Calculated properties

[rev-vdW-DF2] vanadium on W's site in free-standing monolayer WSe2 (2H) under 2% biaxial compression (remark: a lower bound, as the guest's own compounds aren't counted; not checked against measurements): E_f (q = 0, W-rich, μ_V = μ(bcc V)) = -0.24 eV, E_f (q = 0, Se-rich, μ_V = μ(bcc V)) = -1.69 eV
[rev-vdW-DF2] Cl on S's site in free-standing monolayer 2H-MoS2 (remark: not checked against measurements): formation energy of the neutral defect, referenced to Cl2 gas and α-S = 1.14 eV
[HSE06 hybrid DFT] Re_Mo with adjacent adsorbed H in monolayer 2H-MoTe2 without substrate (remark: the same atoms are lower as another defect; a hybrid suits the metal reservoir poorly; a lower bound, as the guest's own compounds aren't counted; not checked against measurements): formation energy of the uncharged defect under molybdenum-rich conditions, with rhenium from hexagonal close-packed rhenium and hydrogen from H2 gas = 2.68 eV, formation energy of the uncharged defect under tellurium-rich conditions, with rhenium from hexagonal close-packed rhenium and hydrogen from H2 gas = 1.68 eV
[rev-vdW-DF2] CH3 on S's site in free-standing monolayer 2H-WS2 (remark: the same atoms are lower as another defect; a lower bound, as the guest's own compounds aren't counted; not checked against measurements): formation energy for q = 0, W-rich, with μ_C set by graphite and μ_H by H2 gas = 2.15 eV, formation energy for q = 0, S-rich, with μ_C set by graphite and μ_H by H2 gas = 3.39 eV
[HSE06 hybrid DFT] C on B's site beside C on N's site in free-standing monolayer h-BN (remark: not checked against measurements): formation energy when neutral (from graphite, α-B and N2 gas) = 4.77 eV
[rev-vdW-DF2] vanadium on Mo's site in free-standing monolayer 2H-MoSe2 (remark: a lower bound, as the guest's own compounds aren't counted; not checked against measurements): E_f (q = 0, Mo-rich, μ_V = μ(bcc V)) = 0.20 eV, E_f (q = 0, Se-rich, μ_V = μ(bcc V)) = -1.65 eV
[HSE06 hybrid DFT] Br_Se point defect in suspended monolayer 1T-PtSe2 (remark: a hybrid suits the metal reservoir poorly; a lower bound, as the guest's own compounds aren't counted; not checked against measurements): uncharged-defect formation energy (Pt-rich, μ_Br from solid Br) = 0.03 eV, uncharged-defect formation energy (Se-rich, μ_Br from solid Br) = 0.81 eV